HgZnSi2O6 (space group R3, No. 146) by SevenNet-l3i5+D3(BJ) (machine-learned potential) → atomic volume 9 Å^3/atom
ordered In0.2Al0.8Sb (space group I-4m2, No. 119), biaxially strained by -2.4% in the (001) plane by HSE03 → calculated band gap 1.3 eV
titanium ruthenium iron germanide (TiRuFeGe) (space group F-43m, No. 216), -1.5% uniaxial strain parallel to [001] by HISS → atomic volume 13 Å^3/atom
hexagonal close-packed Ni by r2SCAN meta-GGA → lattice constant a 2.443 Å, cell parameter along the c axis 4.077 Å, crystal density 9.251 g/cm3, avg. NN distance rNN 2.443 Å, shortest Ni nearest-neighbour distance 2.443 Å, longest Ni bond length in the first coordination shell 2.479 Å [expt.: a = 2.5, c = 4.09 Å (α, hcp); Ni (Fm-3m): density = 8.902 g/cm³ (99.95% pure)]